Calculated properties

compound  space group  case  functional  remark  WF [eV]
Ta2NbWC3  R3m  (11-20) surface, 6.2 Å film  vdW-DF-cx  -  3.68
BaIrP  Cmce  (001) surface, 15.4 Å film  r2SCAN+SOC  -  3.90
CaPtCuGa2  P4/nmm  (100) surface, 4.3 Å film  r2SCAN+SOC  -  3.24
MnCr2O8  -  point defect Mn_{Cr} (q = 0) in a sheet, cell size N_atoms = 33  r²SCAN  doubtful: the run may have ended in a false, metastable or unconverged electronic or spin state  7.81
Sr8MgIn2  Immm  (010) surface, 9.6 Å film  HSE  -  2.50
tetragonal Ta5Mo4Pt(101) slab  P4/mmm  slab thickness = 6.3 Å  HSE  -  3.62
monoclinic W2GeSi3(010) slab  P2_1/m  slab thickness = 9.1 Å  GGA-PBEsol  -  4.47
rhombohedral Ni3Au2In2(0001) slab  R-3m  slab thickness = 20.0 Å  GGA-PBEsol  -  4.71
rhombohedral Ag4CuS2(0001) slab  R-3m  slab thickness = 7.1 Å  DFT-LDA  -  4.88
orthorhombic MgPd2(001) slab  Pnma  slab thickness = 8.1 Å  r²SCAN  -  4.04
LaCoGe3  I4mm  (100) surface, 6.5 Å film  r2SCAN+rVV10  -  4.05
tetragonal MgMnP(100) slab  P4/nmm  slab thickness = 3.7 Å  r2SCAN+SOC  -  4.01
Ta3Mo  -  (100) slab, roughly 9 Å in thickness, a {110} face of the cubic parent, outermost molybdenum substituted with vanadium  r²SCAN  -  4.85
CaSc2Pt3  P4/mmm  (101) surface, 12.4 Å film  MS-B86bl  -  3.31
monoclinic Fe4ZnGa(010) slab  C2/m  slab thickness = 6.0 Å  GGA-PBEsol  -  4.76
cubic MoPd12(001) slab  Im-3  slab thickness = 7.3 Å  GGA-PBEsol  -  5.08
tetragonal SrAuZn3(100) slab  I4mm  slab thickness = 6.4 Å  r²SCAN  -  3.30
Zr2NbBi  P4/mmm  (110) surface, 12.9 Å film  AM05  -  3.71
tetragonal Pt3In(100) slab  I4/mmm  slab thickness = 8.1 Å  MS-B86bl  -  4.96
orthorhombic Ir6NiGa5(001) slab  Immm  slab thickness = 19.1 Å  r²SCAN  doubtful  5.13
monoclinic ZrSnS2Te2  Pm  2D sheet, thickness of 5 layers  DFT-LDA  doubtful  5.78
Ta8Mo  I4/mmm  (100) surface, 14.7 Å film  SG4  -  3.74
orthorhombic TaRhGe(010) slab  Pnma  slab thickness = 5.7 Å  GGA-PBEsol  -  4.78
La2Pd2Sn  P4/mbm  (100) surface, 3.9 Å film  r2SCAN+SOC  -  2.61